When the gas-phase dissociative electron attachment e⁻ + GeMe2I → GeMeI⁻ + CH3 is calculated with r2SCAN-D4//ωB97X-D3(BJ) (remark: not checked against measurements), the thermochemical threshold Eth(0 K) is 0.34 eV.
When wurtzite BeO doped with 33.3% Zn on the cation sites (stress-free, one quasi-random Be32Zn16O48 cell, single domain) is calculated with HSE06 (remark: not checked against measurements), the d33 is 2.4 pm/V, the d31 is -1.3 pm/V, the d15 is -2.1 pm/V and the effective piezoelectric coefficient d33,f of a clamped film along c is 1.58 pm/V.
We ran transition-state theory with Eckart tunneling on PBE0-D3(BJ)//ωB97X-D3(BJ) on Rh(Me-amd)(CO)2 + HCl → RhH(Me-amd)Cl(CO)2 (oxidative addition, gas phase) (Me-amd: N,N'-dimethylacetamidinate) (remark: the same calculation in ωB97M-V missed its lab check on rates; may be far slower at low pressure) and found that its log10 rate constant (cm3 molecule-1 s-1, 100 °C, high-P limit) is -22.7, its log10 rate constant (cm3 molecule-1 s-1, 200 °C, high-P limit) is -20.8, its log10 rate constant (cm3 molecule-1 s-1, 300 °C, high-P limit) is -19.5 and its log10 rate constant (cm3 molecule-1 s-1, 400 °C, high-P limit) is -18.6.
When the reaction AlH2(Me-amd)* → AlH(Me-amd)* + H* on Rh(111) (Me-amd: N,N'-dimethylacetamidinate) is calculated with harmonic transition-state theory on r2SCAN+rVV10//rev-vdW-DF2 (remark: the same calculation in rev-vdW-DF2 missed its lab check on barriers; the path may not begin at the reactant's pose; no saddle was found on the path; the slab's lower magnetic state isn't used), the log10 of the backward rate constant in site⁻¹ s⁻¹ at 300 °C and unit coverages is 12.7 and the log10 of the reactive uptake coefficient per gas-surface collision at T = 300 °C is 0.0.
We ran r2SCAN on r2SCAN+rVV10 geometries on the reaction Si-N + H2O → Si-OH + H-N of one molecule with one Si-N bond in hydrogenated amorphous silicon carbonitride (SiCN:H) with 39% H (modelled as Si36N22C28H54) (at one 1.72 Å bond picked as typical, with the attacked Si bonded to 3 N and 1 C, and the leaving N to 1 H and 2 Si at angles of 118° and 128° to the bond) (remark: the same calculation in r2SCAN+rVV10 missed its lab check on reaction energies; the glass is a bond-switching model) and found that its energy of reaction from the separated gas molecule and glass, negative when energetically favored is 0.62 eV.
When a T-phase (P4mm) BaTiO3 (001) layer between two grounded Pt (001) contacts (17 cation planes thick, ending in BaO, at -2% biaxial strain, fcc Pt strained to fit the film, abrupt single-domain model) is calculated with PBEsol on r2SCAN+rVV10 geometries (remark: not checked against measurements; a band edge may be pinned at the Fermi level), the out-of-plane electric field E_film (negative if opposed to the polarization P) is 1.3 MV/cm.
When Li_i in amorphous Al2O3 (charge +1, mean over cells) is calculated with r2SCAN+rVV10 on r2SCAN geometries (remark: not checked against measurements; a learned potential made the glass), the barrier to diffuse 10 Å from its lowest-energy site is 1.98 eV.
When 4 atomic planes of cubic (rock-salt) TaN(001) sandwiched between two fcc Rh(111) electrodes (listed from the bottom up, matched at 15:10:15 surface cells, strained by up to 2.2%, each crystal's close-packed rows turned from the last one's by 4° then 4°, the two leads twinned) is calculated with LAK + Landauer transport (remark: the same calculation in r2SCAN missed its lab check on sharp joins of pure metals; an idealized interface), the AR is 5.53 fΩ m², the ⟨R⟩, average electron reflection probability is 92.5 % and the areal Landauer conductance is 0.1674 ×10¹⁵ S/m².
We ran PBEsol + Landauer transport on interstitial carbon at the asymmetric Σ27 grain boundary (1 -4 1)/(-11 -4 5) in body-centred cubic molybdenum (35.4° misorientation) (site ranked 3 of 67 from the most stable by a learned potential, 0.79 solute atoms per nm²) (remark: the same calculation in r2SCAN missed its lab check on pure metals' clean boundaries) and found that its solute-induced increase in specific grain boundary resistance is 0.007 fΩ m², its AR is 0.916 fΩ m², its average electron reflection coefficient, incident from the (1 -4 1) grain is 53.9 %, its average electron reflection coefficient, incident from the (-11 -4 5) grain is 53.2 % and its areal Landauer conductance is 0.5850 ×10¹⁵ S/m².
When Me-amd loss from adsorbed Al(Me-amd)(C2H5), giving Al(C2H5)* + Me-amd*, on Al/Rh-terminated RhAl(110) (Me-amd: N,N'-dimethylacetamidinate) is calculated with harmonic transition-state theory on RPBE//rev-vdW-DF2, the log10(k1/s⁻¹), forward step, T = 200 °C is 6.8, the log10(k1/s⁻¹), forward step, T = 300 °C is 7.8, the log10(k1/s⁻¹), forward step, T = 400 °C is 8.5 and the log10 of the backward rate constant in site⁻¹ s⁻¹ at 300 °C and unit coverages is 8.7.
We ran ωB97M-V//ωB97X-D3(BJ) on gaseous GaH(OtBu) (name: (tert-butoxo)hydridogallium) and found that its weight of Ga-centered 4p orbitals in the vertical-ionization hole orbital is 32 %, its weight of Ga-centered 4s orbitals in the vertical-ionization hole orbital is 28 %, its weight of H-centered 1s orbitals in the vertical-ionization hole orbital is 15 %, its weight of O-centered 2p orbitals in the vertical-ionization hole orbital is 14 %, its proportion of the orbital vacated on vertical ionisation lying outside the occupied shells of the free atoms is 7 % and its RMS radius of the orbital vacated by vertical ionization is 1.9 Å.
We ran r2SCAN with a full core hole on an O atom (neighbours Ga at 1.84 Å (which has 4 O), Ga at 1.87 Å (4 O), In at 2.18 Å (6 O)) in low-density non-crystalline InGaZnO4 (mass density 5.53 g/cm³) (defect-free, quenched sample 4, 1 eV broadening, energy scale calibrated to ZnO's measured peak) (remark: not checked against measurements; a learned potential made the glass) and found that its O K-edge absorption cross section at the 1st of 3 peaks is 1.00 Mb, its absolute height of the 2nd of 3 peaks in the oxygen K-edge absorption spectrum is 1.19 Mb and its oxygen K-edge X-ray absorption cross section at peak 3 of 3 is 0.41 Mb.